Simulation summary

MgRh5In4 (P4/mmm, #123) was studied in r2SCAN, where its ρλ along the worst axis equals 28.7 ×10⁻¹⁶ Ω m².
Ca2MgIr2Al (Ibam, #72) was studied in r2SCAN, where its ρλ along the worst axis equals 49.9 ×10⁻¹⁶ Ω m².
Within r2SCAN, TiMnP (Pnma, #62) is found to have a ρλ along the worst axis of 66.0 ×10⁻¹⁶ Ω m² and a charge-current spin polarization Pj of -55 %.
Ca2Mg (P4/mmm, #123) was studied in r2SCAN, where its ρλ along the worst axis equals 15.2 ×10⁻¹⁶ Ω m².
Within r2SCAN, FeNi3Pt4 (I4/mmm, #139) is found to have a ρλ along the worst axis of 11.4 ×10⁻¹⁶ Ω m² and a charge-current spin polarization Pj of 52 %.
Within r2SCAN, Fe3Pt2 (P4/mmm, #123) is found to have a ρλ along the worst axis of 20.1 ×10⁻¹⁶ Ω m² and a charge-current spin polarization Pj of 57 %.
Sc2Pd4In3 (P-3m1, #164) was studied in r2SCAN, where its ρλ along the worst axis equals 23.6 ×10⁻¹⁶ Ω m².
Hf4SnC2S (P-6m2) was studied in r2SCAN, where its ρλ along the worst axis equals 39.8 ×10⁻¹⁶ Ω m².
Within r2SCAN, Hf5Sn3Se (P6_3/mcm, #193) is found to have a ρλ along the worst axis of 45.4 ×10⁻¹⁶ Ω m².
Within r2SCAN, Sc2FeB6 (Pbam, #55) is found to have a ρλ along the worst axis of 63.1 ×10⁻¹⁶ Ω m².
BaAgAu10 (Pmmm) was studied in r2SCAN, where its ρλ along the worst axis equals 25.6 ×10⁻¹⁶ Ω m².
Within r2SCAN, Ca2Pd3CuAs4 (P-4m2, #115) is found to have a ρλ along the worst axis of 34.6 ×10⁻¹⁶ Ω m².